DFT results

Task: estimate the PET-OMat-S (machine-learned potential) result for Mg4NiTl (space group No. 97).
Answer: polycrystalline shear modulus in the Voigt-Reuss-Hill approximation 16.47 GPa, Young's modulus E in the Hill approximation 44.78 GPa, elastic stiffness coefficient c11 63.65 GPa, elastic stiffness coefficient c12 54.30 GPa, elastic stiffness coefficient c13 30.99 GPa and elastic stiffness coefficient c33 121.7 GPa

Task: estimate the MACE-MPA-0 (machine-learned potential) result for Cu4InSn (space group No. 216).
Answer: polycrystalline shear modulus in the Voigt-Reuss-Hill approximation 28.28 GPa, Young's modulus E in the Hill approximation 76.29 GPa, elastic stiffness coefficient c11 107.9 GPa, elastic stiffness coefficient c12 72.18 GPa, elastic stiffness coefficient c44 38.49 GPa and Poisson's ratio (Voigt–Reuss–Hill average) 0.349

Q: What does rVV10 give for Cu3Ga3S3Te2Se (space group P31m)?
A: The polycrystalline shear modulus in the Voigt-Reuss-Hill approximation is 14.43 GPa, the Young's modulus E in the Hill approximation is 37.42 GPa, the elastic stiffness coefficient c11 is 86.64 GPa, the elastic stiffness coefficient c12 is 32.83 GPa, the elastic stiffness coefficient c13 is 12.13 GPa and the elastic stiffness coefficient c33 is 31.64 GPa.

Task: estimate the PBEsol result for Br3Cs4Cu (space group No. 65).
Answer: polycrystalline shear modulus in the Voigt-Reuss-Hill approximation 5.11 GPa, Young's modulus E in the Hill approximation 13.26 GPa, highest Γ-point phonon frequency of the simulation cell 80.07 cm⁻¹, Poisson's ratio (Voigt–Reuss–Hill average) 0.296, speed of sound (longitudinal, polycrystalline) 2.183 km/s and shear sound speed (polycrystalline) 1.174 km/s

Task: estimate the PBEsol result for Li3AgSr4As4 (space group I-42m).
Answer: polycrystalline shear modulus in the Voigt-Reuss-Hill approximation 31.18 GPa, Young's modulus E in the Hill approximation 76.60 GPa, highest Γ-point phonon frequency of the simulation cell 373.4 cm⁻¹, energy of mixing ΔE_mix (reference states: LiSrAs and AgSrAs, both in space group P4/nmm) -8.707 meV/atom, Poisson's ratio (Voigt–Reuss–Hill average) 0.228 and speed of sound (longitudinal, polycrystalline) 4.347 km/s

Task: estimate the MACE-MPA-0 (machine-learned potential) result for VCr3B8 (space group P6/mmm).
Answer: polycrystalline shear modulus in the Voigt-Reuss-Hill approximation 197.3 GPa, Young's modulus E in the Hill approximation 471.9 GPa, elastic stiffness coefficient c11 622.5 GPa, elastic stiffness coefficient c12 130.9 GPa, elastic stiffness coefficient c13 109.2 GPa and elastic stiffness coefficient c33 424.2 GPa

Q: What does MACE-MPA-0 (machine-learned potential) give for Ni2V (space group No. 63)?
A: The polycrystalline shear modulus in the Voigt-Reuss-Hill approximation is 74.94 GPa, the Young's modulus E in the Hill approximation is 199.3 GPa, the highest Γ-point phonon frequency of the simulation cell is 234.0 cm⁻¹, the Poisson's ratio (Voigt–Reuss–Hill average) is 0.330, the speed of sound (longitudinal, polycrystalline) is 6.063 km/s and the shear sound speed (polycrystalline) is 3.054 km/s.

Task: estimate the LDA result for CaSiF6 (space group Fm-3m).
Answer: polycrystalline shear modulus in the Voigt-Reuss-Hill approximation 30.43 GPa, Young's modulus E in the Hill approximation 80.83 GPa, elastic stiffness coefficient c11 204.6 GPa, elastic stiffness coefficient c12 15.27 GPa and elastic stiffness coefficient c44 10.69 GPa

Q: What does PET-MAD-S 1.6 (machine-learned potential) give for AuCl3Na4 (space group No. 221)?
A: The polycrystalline shear modulus in the Voigt-Reuss-Hill approximation is 12.40 GPa, the Young's modulus E in the Hill approximation is 32.07 GPa, the elastic stiffness coefficient c11 is 55.09 GPa, the elastic stiffness coefficient c12 is 11.16 GPa, the elastic stiffness coefficient c44 is 8.29 GPa and the Poisson's ratio (Voigt–Reuss–Hill average) is 0.293.

Q: What does PBEsol give for BiCa2MgSb (space group No. 36)?
A: The polycrystalline shear modulus in the Voigt-Reuss-Hill approximation is 23.24 GPa, the Young's modulus E in the Hill approximation is 57.26 GPa, the Poisson's ratio (Voigt–Reuss–Hill average) is 0.232, the speed of sound (longitudinal, polycrystalline) is 3.681 km/s, the shear sound speed (polycrystalline) is 2.174 km/s and the Debye temperature from elastic constants is 232.3 K.

Q: What does PET-MAD-S 1.6 (machine-learned potential) give for TiPtSi (space group P-62m)?
A: The polycrystalline shear modulus in the Voigt-Reuss-Hill approximation is 75.07 GPa, the Young's modulus E in the Hill approximation is 198.2 GPa, the ΔE (vs. F-43m phase) is 24.73 meV/atom, the Poisson's ratio (Voigt–Reuss–Hill average) is 0.320, the speed of sound (longitudinal, polycrystalline) is 5.302 km/s and the shear sound speed (polycrystalline) is 2.728 km/s.

Task: estimate the GFN1-xTB (tight binding) result for Al2Ga3P6Tl (space group No. 156).
Answer: polycrystalline shear modulus in the Voigt-Reuss-Hill approximation 31.73 GPa, Young's modulus E in the Hill approximation 81.44 GPa, elastic stiffness coefficient c11 106.3 GPa, elastic stiffness coefficient c12 45.08 GPa, elastic stiffness coefficient c13 32.38 GPa and elastic stiffness coefficient c33 132.2 GPa

Q: What does MACE-MPA-0 (machine-learned potential) give for Ag7Co (space group No. 139) (remark: not the ground state)?
A: The polycrystalline shear modulus in the Voigt-Reuss-Hill approximation is 28.98 GPa, the Young's modulus E in the Hill approximation is 78.43 GPa, the elastic stiffness coefficient c11 is 109.7 GPa, the elastic stiffness coefficient c12 is 81.29 GPa, the elastic stiffness coefficient c13 is 77.92 GPa and the elastic stiffness coefficient c33 is 107.2 GPa.

Task: estimate the PBEsol result for CaS2Sn (space group No. 123).
Answer: polycrystalline shear modulus in the Voigt-Reuss-Hill approximation 33.17 GPa, Young's modulus E in the Hill approximation 84.39 GPa, Poisson's ratio (Voigt–Reuss–Hill average) 0.272, speed of sound (longitudinal, polycrystalline) 5.143 km/s, shear sound speed (polycrystalline) 2.877 km/s and Debye temperature from elastic constants 334.8 K

Task: estimate the SevenNet-0 (machine-learned potential) result for Fe3Ni4Ga (space group P4/mmm).
Answer: polycrystalline shear modulus in the Voigt-Reuss-Hill approximation 43.06 GPa, Young's modulus E in the Hill approximation 118.5 GPa, elastic stiffness coefficient c11 178.6 GPa, elastic stiffness coefficient c12 143.1 GPa, elastic stiffness coefficient c13 145.4 GPa and elastic stiffness coefficient c33 205.3 GPa

Q: What does rigid-ion Morse (force field) give for BaO5SiSr2 (space group No. 69)?
A: The polycrystalline shear modulus in the Voigt-Reuss-Hill approximation is 33.97 GPa, the Young's modulus E in the Hill approximation is 86.77 GPa, the highest Γ-point phonon frequency of the simulation cell is 906.8 cm⁻¹, the Poisson's ratio (Voigt–Reuss–Hill average) is 0.277, the speed of sound (longitudinal, polycrystalline) is 4.713 km/s and the shear sound speed (polycrystalline) is 2.616 km/s.

Task: estimate the PET-MAD-S 1.6 (machine-learned potential) result for As7B8P (space group No. 156).
Answer: polycrystalline shear modulus in the Voigt-Reuss-Hill approximation 123.7 GPa, Young's modulus E in the Hill approximation 284.4 GPa, highest Γ-point phonon frequency of the simulation cell 738.6 cm⁻¹, energy of mixing ΔE_mix (reference states: BP and BAs, both in space group P63mc) 8.003 meV/atom, Poisson's ratio (Voigt–Reuss–Hill average) 0.150 and empirical Vickers hardness estimate 18.68 GPa

Q: What does PBEsol give for HfLi2Na2O4 (space group No. 12)?
A: The polycrystalline shear modulus in the Voigt-Reuss-Hill approximation is 45.07 GPa, the Young's modulus E in the Hill approximation is 112.0 GPa, the Poisson's ratio (Voigt–Reuss–Hill average) is 0.242, the speed of sound (longitudinal, polycrystalline) is 5.316 km/s and the shear sound speed (polycrystalline) is 3.101 km/s.

Q: What does PET-MAD-S 1.6 (machine-learned potential) give for InMg2NaSe4 (space group No. 8)?
A: The polycrystalline shear modulus in the Voigt-Reuss-Hill approximation is 12.00 GPa, the Young's modulus E in the Hill approximation is 32.41 GPa, the Poisson's ratio (Voigt–Reuss–Hill average) is 0.351, the speed of sound (longitudinal, polycrystalline) is 3.750 km/s, the shear sound speed (polycrystalline) is 1.798 km/s and the Debye temperature from elastic constants is 198.0 K.

Q: What does SevenNet-0 (machine-learned potential) give for B2BaO6Sc (space group No. 148)?
A: The polycrystalline shear modulus in the Voigt-Reuss-Hill approximation is 25.05 GPa, the Young's modulus E in the Hill approximation is 67.03 GPa, the elastic stiffness coefficient c11 is 141.9 GPa, the elastic stiffness coefficient c12 is 61.81 GPa, the elastic stiffness coefficient c13 is 48.05 GPa and the elastic stiffness coefficient c33 is 69.74 GPa.

Q: What does PET-OMAD-S (machine-learned potential) give for PRuSc2 (space group No. 38) (remark: doubtful: it relaxed to a cell whose proportions differ from the given one's by over 8%)?
A: The polycrystalline shear modulus in the Voigt-Reuss-Hill approximation is 51.78 GPa, the Young's modulus E in the Hill approximation is 135.2 GPa, the Poisson's ratio (Voigt–Reuss–Hill average) is 0.306, the speed of sound (longitudinal, polycrystalline) is 5.806 km/s, the shear sound speed (polycrystalline) is 3.069 km/s and the Debye temperature from elastic constants is 399.1 K.

Q: What does rVV10 give for Se6Sn2Te (space group No. 162)?
A: The polycrystalline shear modulus in the Voigt-Reuss-Hill approximation is 14.29 GPa, the Young's modulus E in the Hill approximation is 37.16 GPa, the elastic stiffness coefficient c11 is 78.37 GPa, the elastic stiffness coefficient c12 is 30.43 GPa, the elastic stiffness coefficient c13 is 18.78 GPa and the elastic stiffness coefficient c33 is 28.20 GPa.

Q: What does SevenNet-0 (machine-learned potential) give for InY10Zn (space group No. 139)?
A: The polycrystalline shear modulus in the Voigt-Reuss-Hill approximation is 5.54 GPa, the Young's modulus E in the Hill approximation is 15.96 GPa, the highest Γ-point phonon frequency of the simulation cell is 118.7 cm⁻¹, the energy of mixing ΔE_mix (reference states: Y5Zn and Y5In, both in space group P4/mmm) is 3.733 meV/atom, the Poisson's ratio (Voigt–Reuss–Hill average) is 0.440 and the speed of sound (longitudinal, polycrystalline) is 3.250 km/s.

Task: estimate the PET-MAD-S 1.6 (machine-learned potential) result for As2BePb2Sb2Zn (space group No. 1).
Answer: polycrystalline shear modulus in the Voigt-Reuss-Hill approximation 24.90 GPa, Young's modulus E in the Hill approximation 64.00 GPa, highest Γ-point phonon frequency of the simulation cell 504.6 cm⁻¹, Poisson's ratio (Voigt–Reuss–Hill average) 0.285, speed of sound (longitudinal, polycrystalline) 3.548 km/s and shear sound speed (polycrystalline) 1.945 km/s